{"formula": "amorphous InGaZnO4 (a-InGaZnO4)", "case": "Zn atom (bonded to 4 O; 1.87 Å from the defect) at an O vacancy (charge +2; the missing O was bonded to 1 In, 1 Ga and 2 Zn; nearest metals Zn at 1.9 Å, Ga at 2.0 Å, Zn at 2.4 Å, In at 2.5 Å and Ga at 3.2 Å)", "xc": "LAK on r2SCAN geometries", "remark": "such values missed their lab check; a learned potential made the glass", "⁶⁷Zn quadrupole coupling constant (C_Q) [MHz]": 21.0}
{"formula": "a shorted capacitor of polar (Pca21) Hf0.5Zr0.5O2 (001) between O-ended IrO2(100) electrodes", "case": "8 cation planes thick, ordered alloy, rutile IrO2 strained to fit the film, abrupt single-domain model, polarization counted from cubic fluorite, with 1/2 O added for each outermost cation at its top interface, polarized toward the top interface, reached by spontaneous reversal from the opposite polarity, at the interface that the polarization points toward", "xc": "r2SCAN+rVV10", "remark": "not checked against measurements; the film reconstructed here", "areal number density of film Hf to electrode Ir contacts [per nm²]": 7.6, "shortest distance from a film hafnium atom to an electrode iridium atom [Å]": 2.88, "average contact length d_avg from hafnium in the film to iridium in the electrode [Å]": 3.50, "areal number density of film Zr to electrode Ir contacts [per nm²]": 5.0, "shortest distance from a film zirconium atom to an electrode iridium atom [Å]": 3.05, "average contact length d_avg from zirconium in the film to iridium in the electrode [Å]": 3.25}
{"formula": "amorphous In-Ga-Zn oxide (In:Ga:Zn = 2:1:3)", "case": "In atom (bonded to 6 O; 2.82 Å from the defect) at interstitial H (charge -1; as a hydroxyl; nearest metals Zn at 2.4 Å, Ga at 2.4 Å, In at 2.6 Å, In at 2.8 Å and Zn at 3.0 Å)", "xc": "LAK on r2SCAN geometries", "remark": "such values missed their lab check, which had only other elements; a learned potential made the glass; metals trap two of the electrons, and in HSE06 such forms are almost never as stable as charge +1", "quadrupole coupling constant C_Q of ¹¹⁵In [MHz]": 156}
{"formula": "partially F-terminated AlN(0001) (three F to every four top Al atoms)", "case": "F atom (bonded to W; F-W 1.83 Å) of intact adsorbed WF6, adsorbate coverage of 1.00 per nm²", "xc": "r2SCAN on r2SCAN+rVV10 geometries", "remark": "the slab has an unscreened polarization field; a bond of the surface opens; less sure, as electrons probably drifted into a level that the hole pulls down", "atoms-in-molecules (AIM) charge on F with the core vacancy present and its charge counted [e]": 0.08, "adsorbate's uptake of Bader electrons in response to core ionisation (overstates the charge transfer)": 0.25}
{"formula": "clean Ru(0001)", "case": "C atom (bonded to 3 H and C) of intact adsorbed HNEtMe, adsorbate coverage of 0.99 per nm²", "xc": "r2SCAN on r2SCAN+rVV10 geometries", "ground-state Bader charge of C [e]": 0.02, "atoms-in-molecules (AIM) charge on C with the core vacancy present and its charge counted [e]": -1.12, "adsorbate's uptake of Bader electrons in response to core ionisation (overstates the charge transfer)": 0.38}
{"formula": "zinc-blende ZnSe", "sg": "F-43m", "case": "vacancy on Zn's site, charge -2, no free-carrier scattering", "xc": "r2SCAN + T-matrix and Boltzmann transport", "remark": "this method missed its lab check on dopants that give free carriers; the defect's scattering is probably a little low; a lower structure may have been missed; this charge state may not be the stable one", "κ_L at 300 K with 1 × 10¹⁷ defects/cm³ [W m⁻¹ K⁻¹]": 18.2, "κ_L at 300 K with 1 × 10¹⁸ defects/cm³ [W m⁻¹ K⁻¹]": 18.0, "κ_L at 300 K with 1 × 10¹⁹ defects/cm³ [W m⁻¹ K⁻¹]": 16.6, "lattice thermal conductivity at 300 K for a defect concentration of 1 × 10²⁰ cm⁻³ [W m⁻¹ K⁻¹]": 11.3, "κ_lat(300 K) at a defect concentration of 1×10²¹ cm⁻³ [W m⁻¹ K⁻¹]": 4.75}
{"formula": "an N vacancy with added O near the interface of Si3N4 on the polar faces of GaN", "case": "1.4 Å into the amorphous Si3N4 from interface 2, the N face, (000-1), of GaN against Si3N4", "xc": "r2SCAN meta-GGA", "remark": "one site in one model; one charge is only metastable; the same calculation in HSE06 missed its lab check", "+1/0 trap level above the GaN valence band edge [eV]": 3.00}
{"formula": "Co–I bond cleavage CoI* → Co* + I* on the Co/Si-terminated (110) face of CoSi2", "xc": "RPBE//rev-vdW-DF2", "remark": "this method puts whole depositions too far uphill", "reaction energy relative to isolated adsorbed species, without coadsorbate interactions [eV]": -0.20}
{"formula": "amorphous Ga-Zn oxide (Ga:Zn = 1:2)", "case": "O atom (bonded to 1 Ga and 3 Zn; 3.58 Å from the defect) at an O vacancy with one H 2.4 Å away (charge -1; as H on metal; the missing O was bonded to 1 Ga and 3 Zn; the metals nearest to the vacant site are Zn at 1.6 Å, Ga at 1.8 Å, Zn at 2.0 Å, Zn at 2.5 Å and Zn at 3.5 Å)", "xc": "r2SCAN meta-GGA", "remark": "not checked against measurements; a learned potential made the glass; metals trap two of the electrons, and in HSE06 such forms are almost never as stable as charge +1; without the cell's charged background, about 0.2 eV higher per unit of positive charge; with the core hole its sign may differ", "initial-state O 1s core-level shift (CLS) from the mean O binding energy in the defect-free film [eV]": -0.23, "O 1s binding energy shift in the initial-state approximation, relative to the same atom without the defect [eV]": -0.05}
{"formula": "bare amorphous Al2O3", "case": "recoil ejection of Al from the surface, kick along the outward normal to the Al atom, which has 4 Al-O bonds to the surface and lies 1.23 Å below the highest atom, 1.11 nm² cell at 0 K, one trajectory after a recoil of 19.55 eV", "xc": "r2SCAN molecular dynamics", "remark": "a learned potential made the glass", "potential energy gained by the system at time 4.62 fs [eV]": 1.55, "potential energy gained by the system at time 9.54 fs [eV]": 4.20, "potential energy gained by the system at time 14.04 fs [eV]": 6.42, "potential energy gained by the system at time 20.08 fs [eV]": 8.82, "potential energy gained by the system at time 27.04 fs [eV]": 10.60, "potential energy gained by the system at time 33.41 fs [eV]": 11.63}
{"formula": "amorphous Ga-Zn mixed oxide with a molar Ga-to-Zn ratio of 1:5", "case": "Zn atom (neighbours O at 1.89, 1.92 and 1.97 Å; nearest metal Zn at 2.82 Å; 2.06 Å from the defect) at an O vacancy (charge +2; the missing O was bonded to 4 Zn; nearest metals Zn at 2.1 Å, Zn at 2.4 Å, Zn at 2.6 Å, Zn at 3.0 Å and Ga at 3.2 Å)", "xc": "r2SCAN meta-GGA", "remark": "not checked against measurements; a learned potential made the glass; includes a lasting rearrangement of the glass; without the cell's charged background, about 0.2 eV higher per unit of positive charge; with the core hole its sign may differ", "initial-state Zn 1s core-level shift (CLS) from the mean Zn binding energy in the defect-free film [eV]": 1.08, "Zn 1s binding energy shift in the initial-state approximation, relative to the same atom without the defect [eV]": 1.26}
{"formula": "Sn on Ru's site in amorphous Ru72B28", "case": "mean over sites", "xc": "RPBE on r2SCAN geometries", "remark": "not checked against measurements; a learned potential made the glass", "substitution energy relative to bulk Sn and bulk Ru [eV]": 0.51}